rev-vdW-DF2//r2SCAN+rVV10 run on (111) surface of diamond covered with hydrogen except at the reaction site, reaction SiH3* → SiH3(g) (desorption of a radical) at a surface C atom, with an H-terminated C neighbour, 0.88 nm² supercell (remark: not checked against measurements) finished: energy of desorption = 3.13 eV
HSE06-D3(BJ)//r2SCAN+rVV10 run on otherwise clean GaSb(110), reaction Ga(CH3)2* → GaCH3* + CH3(g) (desorption of a radical) at a surface Sb atom, 1.58 nm² cell (remark: not checked against measurements; includes a rearrangement of the surface) finished: energy of desorption = 2.71 eV
RPBE//r2SCAN+rVV10 run on otherwise clean InSb(110), reaction H* → H(g) (desorption of a radical) at a surface In atom, a neighbouring Sb bears nothing, 1.80 nm² cell (remark: not checked against measurements) finished: energy of desorption = 1.37 eV
ωB97M-V//r2SCAN+rVV10 run on otherwise H-covered diamond(111), reaction Cl* → Cl(g) (desorption of a radical) at a surface C atom, a neighbouring C bears H, 0.88 nm² cell (remark: not checked against measurements) finished: energy of desorption = 3.99 eV
rev-vdW-DF2//r2SCAN+rVV10 run on H-covered InN(0001)-2×2 with N adatoms, reaction H* → H(g) (desorption of a radical) at a surface N adatom, 1.30 nm² cell (remark: not checked against measurements) finished: energy of desorption = 4.83 eV
HSE06-D3(BJ)//r2SCAN+rVV10 run on otherwise clean InAs(110), reaction H* → H(g) (desorption of a radical) at a surface In atom, a neighbouring As bears nothing, 1.57 nm² cell (remark: not checked against measurements) finished: energy of desorption = 1.28 eV
HSE06-D3(BJ)//r2SCAN+rVV10 run on otherwise clean InAs(001)-β2(2×4), reaction Cl* → Cl(g) (desorption of a radical) at a surface As atom, a neighbouring As bears nothing, the dimer is a top one, 2.96 nm² cell (remark: not checked against measurements) finished: energy of desorption = 2.04 eV